- Ag3Au2Zn9 intermetallic (C2/m, #12): r²SCAN electric field gradient Vzz at Au 14.3 ×10²¹ V/m², EFG asymmetry parameter η at the Au site 0.04, magnitude of the Au quadrupole coupling constant 189 MHz, highest Au NQR frequency 94.8 MHz